{"compound": "monoclinic ZrO2", "space_group": "No. 14", "system": "H–H complex (H_i–H_i), charge -1, spin 1/2, about C1 symmetry, nucleus: Zr with 7 O at 2.08 to 2.26 Å, 3.24 Å from the atom with the most spin", "method": "PBEsol on HSE06 geometries", "remark": "hardly checked against measurements for such a metal; this charge is never the stable one; much of the isotropic part may be the PAW potential's error; the isotropic part is numerically unsure by about 3 MHz; the orbital term is left out, and may be large; the isotropic part lacks core polarization", "isotropic ⁹¹Zr HFCC [MHz]": 18.4}
{"compound": "HfZrO4 (hafnium zirconium oxide)", "space_group": "No. 7", "system": "Hf vacancy (V_Hf), polar orthorhombic phase, Hf and Zr in alternate (001) planes, charge -1, spin 1/2, about C1 symmetry, nucleus: Zr with 7 O at 2.02 to 2.42 Å, 2.42 Å from the atom with the most spin", "method": "r2SCAN on HSE06 geometries", "remark": "the state is in doubt; the isotropic part is numerically unsure by about 3 MHz; the isotropic part lacks core polarization; in a test radical the isotropic part was over 25% off the all-electron value", "isotropic ⁹¹Zr HFCC [MHz]": 1.75}